First-principles data

- intermetallic Nb8Cd [I4/mmm]: GFN1-xTB (tight binding) lowest optical-branch frequency at the BZ center (negative for an imaginary mode) 55.16 cm⁻¹
- intermetallic V3Rh3Co2 [Immm]: PET-OMat-S (machine-learned potential) lowest optical-branch frequency at the BZ center (negative for an imaginary mode) 75.96 cm⁻¹
- Ta4VFe3 [I4/mmm]: MACE-MPA-0 (machine-learned potential) lowest optical-branch frequency at the BZ center (negative for an imaginary mode) 57.79 cm⁻¹
- TiS2, sheet: GGA-PBEsol lowest optical-branch frequency at the BZ center (negative for an imaginary mode) 174.0 cm⁻¹